First-principles data

O hopping along Si⁰-Si²⁺-O at a rough Si(001)/SiO2 interface (entry 20: Si-Si 2.34 Å, Si-O-Si 140°) was studied in r2SCAN (VASP, on a learned potential's structure), where its energy change in the hop equals 5.77 eV and its migration barrier equals 5.91 eV.